DFT results

Calculations on the reaction SiCl4(g) + H* → SiCl3* + HCl(g) (exchange with a surface group; the two bonds swap partners) at a surface Si atom on hydrogen-terminated Si(111) surface (1.15 nm² cell) with r²SCAN+rVV10 (remark: its k-points omit Γ, so the gap may be too wide) yield a slab LUMO energy relative to vacuum after the reaction step (any gaseous product removed) of -4.06 eV.
Calculations on the etch step (*CH2)SiF2(CH3) + HF(g) → *CH3 + SiF3(CH3)(g) (HF breaking the last Si-C back bond) on (101) surface of α-cristobalite SiO<sub>2</sub> with a single-silanol density of 4.9 nm⁻² (1.63 nm² cell) with HSE06-D3(BJ)//r²SCAN+rVV10 yield a lowest unoccupied energy level of the slab relative to vacuum after the reaction step and removal of any gaseous product of -1.27 eV.